First-principles data

Calculations on Li2PbGeS3Se (space group Cm) with DFT-r2SCAN yield an E_form of -0.94 eV/atom.